According to HSE06, Nb-site Bi (BiNb) in Sc$_3$NbO (R-3m) (on 1 of 7 sublattice sites) has an energy of substitution of -3.59 eV.
According to HSE06, a nanosheet of Sn$_2$InSbTe$_5$ (Cmc2$_1$) (1L) has an ionization potential (IP) of 4.86 eV.
According to r2SCAN, the (101) surface of Nb4WSi3 (I4/mcm) (9.0 Å film) has a vacuum work function of 4.08 eV.
According to HSE06, a ZnTe(11-20) slab (P6$_4$22) (11.4 Å thin film) has a calculated minimum direct band gap of 1.191 eV. Experimentally, bulk ZnTe (cubic, F-43m) has a band gap of 2.2 eV (298 K).
According to r2SCAN, Mg$_2$ZnAs$_2$ (P3m1) has a lattice parameter a of 4.138 Å and a lattice parameter c of 6.730 Å.
According to r2SCAN, NaSO$_2$Br (P2$_1$/m) (remark: doubtful: it relaxed to a cell whose proportions differ from the given one's by over 8%) has a calculated E$_g$ of 2.40 eV.
According to HSE06, Hf$_4$Zr$_3$C$_3$N$_4$ (Cm) has a density of electronic states g(E) within roughly 0.4 eV on either side of the Fermi level of 0.199 states/eV per atom.
At the HSE06 level, a sheet of GeBi2S4 (R-3m) (2 layers) shows an electron effective mass of 0.17 m0.
According to r2SCAN+rVV10, MgNbCo$_2$ (Fm-3m) has a net magnetic moment μ of 0.26 μB/atom.
At the DSH level, Au substituting for Ge in GeS2 (I-42d) (1 in 10) shows a total magnetic moment per cell of 1 Bohr magnetons.
According to PBEsol, Fe4Pd3Pt2 (Imm2) has a formation energy of -0.07 eV per atom.
At the r2SCAN+SOC level, a Ta$_2$Ru$_3$IrAl$_2$(110) slab (P4mm) (10.8 Å thin film) shows a density of electronic states g(E) within roughly 0.2 eV on either side of the Fermi level of 0.319 states/eV per atom.
At the r2SCAN level, Y$_3$NbRu$_4$ (P4/mmm) shows an average volume per atom of 18.5 A^3/atom.
At the PBEsol+DMFT level, SrFeN$_2$ (Cmce) shows a largest paramagnetic-state d-shell local moment at long times of 0.632 Bohr magnetons, a largest instantaneous d-shell moment m$_{inst}$ of 1.972 Bohr magnetons and a quasiparticle mass enhancement factor m*/m$_b$ of 1.607.
According to r2SCAN, a LaCu$_2$InO$_4$(11-20) slab (P-3m1) (3.6 Å thin film) has an ionization potential (IP) of 4.43 eV.
At the r2SCAN+rVV10 level, ordered GaTe$_{0.5}$Se$_{0.5}$ (Pnma) shows a harmonic mean of the directional hole effective masses of 0.306 m0.